DFT results

compound	symmetry	system	functional	remark	defect formation energy [eV]
LiLaGe2	Pnma	neutral point defect V_Ge (4-fold site), 32-atom cell, from the pure elements	DFT (r2SCAN)	-	1.75
Y2PtAg	P4/mmm	neutral point defect Ag_Y, 32-atom cell, from the pure elements	r2SCAN+SOC	doubtful: it includes the strain energy of another functional's geometry	0.91
SnGe5C2	P1	neutral Sn vacancy, 32-atom cell, from the pure elements	hybrid DFT (HSE06)	doubtful: it includes the strain energy of another functional's geometry	3.14
FeNi6Ge	P4/mmm	neutral Ni vacancy (next to 4 Fe and 8 Ni), 32-atom cell, from the pure elements	DFT (PBEsol)	-	2.04
Cs2SrCdCl6	Fm-3m	neutral point defect V_Cs, 30-atom cell, from the pure elements	MACE-MPA-0 (machine-learned potential)	-	4.45
MgHf2Pd9	P4/mmm	neutral point defect Mg_Hf, 24-atom cell, from the pure elements	r2SCAN+SOC	doubtful: it includes the strain energy of another functional's geometry	1.89
CuNi3Sn2Sb	Cm	neutral Cu vacancy, 35-atom cell, from the pure elements	PET-OMat-S (machine-learned potential)	-	0.50
TiTaRu4Al2	P4/mmm	neutral point defect V_Ti, 32-atom cell, from the pure elements	DFT (LDA)	doubtful: it includes the strain energy of another functional's geometry	5.65
Ta4NiAl	P4/mcc	neutral point defect V_Ta, 24-atom cell, from the pure elements	DFT (PBEsol)	-	3.60
ScNi2P2	I4/mmm	neutral point defect Sc_Ni, 25-atom cell, from the pure elements	SevenNet-l3i5 (machine-learned potential)	-	0.67
Ni2ZnAl2	P-3m1	neutral point defect V_Al, 30-atom cell, from the pure elements	SCAN+rVV10	doubtful: it includes the strain energy of another functional's geometry	3.54
In2PSb	P-1	neutral P-on-In antisite (next to 1 P and 4 Sb), 36-atom cell, from the pure elements	hybrid DFT (HSE06)	doubtful: it includes the strain energy of another functional's geometry	0.47